Formula	Symmetry	Theory	Remark	Result
AlTlP2O7	P21/c	r²SCAN	-	computed direct band gap with SOC 4.78 eV
Mg4Mo2O9	C2/c	r2SCAN+U	-	mean atomic volume 10.6 A^3/atom
La3Mg4Cu4	Immm	r²SCAN	-	imaginary dielectric function ε_2 (interband only) at 0.5 eV 91; imaginary dielectric function ε_2 (interband only) at 0.75 eV 58; imaginary dielectric function ε_2 (interband only) at 1 eV 42; imaginary dielectric function ε_2 (interband only) at 1.25 eV 33; imaginary dielectric function ε_2 (interband only) at 1.5 eV 24; imaginary dielectric function ε_2 (interband only) at 2 eV 17
Co5LiS8	F-43m	r²SCAN	-	optical absorption per unit volume of a small spherical particle in water between 400 and 700 nm 14 μm²/μm³; optical absorption per unit volume of a small spherical particle in water between 700 and 1350 nm 6.5 μm²/μm³
TlSbO3	P6322	r2SCAN+rVV10	-	DOS effective mass m_d* of the conduction band 3.8 mₑ; effective density of states in the conduction band at 300 K 1.9e+20 cm^-3; energy distance from the lowest conduction band to the next 0.05 eV; effective mass of a hole (m*_h) 0.83 mₑ; m*_DOS,h 0.82 mₑ; valence band effective density of states N_v at 300 K 1.9e+19 cm^-3
Cu2Cr3TaS8	R-3m	HSE	-	computed bandgap energy 0.51 eV
MnV3Ta2	P63/mmc	r²SCAN	-	shear modulus 95.1 GPa; Young's modulus 251 GPa; Poisson coefficient 0.32; density 10.9 g/cm³; K 228 GPa; universal anisotropy factor A_U 0.03
SnCaCs2F6	Fm-3m	r2SCAN + spin-orbit coupling	-	r2SCAN gap with SOC 4.48 eV
Ru5ZrHf4	P4/mmm	r²SCAN	-	R at λ = 450 nm 46 %; R at λ = 550 nm 50 %; R at λ = 633 nm 53 %; R at λ = 650 nm 53 %
NbV6W5	Immm	r²SCAN	-	niobium 4d density of states at the Fermi energy per eV per niobium atom 0.99; vanadium 3d density of states at the Fermi energy per eV per vanadium atom 1.02; tungsten 5d density of states at the Fermi energy per eV per tungsten atom 0.64
BiLa4Sb2Te	P2/m	r2SCAN+rVV10	-	worst-axis ρ_0λ 35.6 ×10⁻¹⁶ Ω m²
Ir9Co2Fe	P4/mmm	r²SCAN	-	average Bader volume per Fe atom 8.9 Å^3; average Bader volume per Co atom 9.2 Å^3; average Bader volume per Ir atom 15.1 Å^3
LiCsSbCl6	P312	HSE	-	largest unsigned sphere-projected magnetic moment among antimony sites 0.19 Bohr magnetons; largest unsigned sphere-projected magnetic moment among chlorine sites 0.11 Bohr magnetons
Mo5Sc	Cmmm	r²SCAN	-	incompressibility 212 GPa
Sc6Cu2Au	Immm	r²SCAN	-	mean atomic volume 20.1 A^3/atom
Tb2Cu(SO4)2(OH)4	P21/c	r2SCAN shifted to the HSE06 gap	4f levels left out	direct optical absorption onset E_onset at 1 μm⁻¹ 4.54 eV; computed absorption onset energy minus bandgap 0.10 eV; direct optical absorption onset E_onset at 10 μm⁻¹ 4.54 eV; direct optical absorption coefficient α at λ = 589 nm 0.00 per μm; ideal PCE at 0.5 μm absorber thickness (direct transitions only) 0.0 %
Sr2MgIn3	Fmmm	r²SCAN	-	In 5s orbital occupancy per atom 1.4; centre of gravity of the occupied In 5s states with respect to the Fermi energy -5.64 eV; In 5p orbital occupancy per atom 2.8; centre of gravity of the occupied In 5p states with respect to the Fermi energy -1.88 eV
NpPb2Rb3Se6	C2/m	r2SCAN+rVV10	-	average Bader volume per Rb atom 28.8 Å^3; average Bader volume per Pb atom 25.6 Å^3; average Bader volume per Np atom 20.3 Å^3; average Bader volume per Se atom 37.5 Å^3
Sn3In3RhNi5	Pmm2	r²SCAN	-	avg. Bader charge (Ni) -0.32 e; avg. Bader charge (Rh) -0.80 e; avg. Bader charge (In) 0.37 e; avg. Bader charge (Sn) 0.43 e
Sr6YRh(BO3)6	R-3	r²SCAN	-	principal component of the electric field gradient at the strontium site 5.08 ×10²¹ V/m²; η_Q(Sr) 0.98; magnitude of C_Q(Sr) 37.5 MHz; highest ν_NQR(Sr) 5.73 MHz; principal component of the electric field gradient at the yttrium site -4.95 ×10²¹ V/m²; η_Q(Y) 0.00
Cu3SeI	P1	r2SCAN+rVV10	-	m_e* (10° from [100]) 0.19 mₑ; electron effective mass at 20° from the normal to the ac plane 0.26 mₑ; electron effective mass along a direction 17° from the reciprocal axis c* 0.46 mₑ
V2CAs2	R-3m	r2SCAN+rVV10	-	mean atomic volume 14.8 A^3/atom
Au6Cu5Ti	Immm	r²SCAN	-	worst-axis ρ_0λ 32.3 ×10⁻¹⁶ Ω m²
TeO3	Pnna	r2SCAN shifted to the HSE06 gap	-	long-wavelength refractive index 1.92; ion-clamped dielectric constant 3.70; refractive index at 589 nm 1.97; birefringence in the long-wavelength limit 0.076; birefringence at a wavelength of 589 nm 0.077; Abbe number (ν_d) 30